rev-vdW-DF2 predicts that CH3CH(CH)NCH on the mixed aluminum/cobalt-terminated CoAl (110) surface has a net Bader charge on the adsorbate of -1.63 e, a work function change on adsorption (one adsorbate per 0.91 nm²) of -0.74 eV and a highest harmonic wavenumber of the adsorbate of 3021 cm-1.
ωB97M-V/C-PCM//B3LYP-D4 predicts that the aqueous cleavage of the Si-O bond of Si(OSi(OH)3)F2-OSi(OH)3 (a cluster model of SiO2) by water (3 additional explicit water molecules, pure water, associative pathway, not the lowest one found) (remark: this method missed its lab check) has a Gibbs energy barrier at 25 °C (largest rise from the reactants or any minimum reached first) of 43.7 kJ/mol.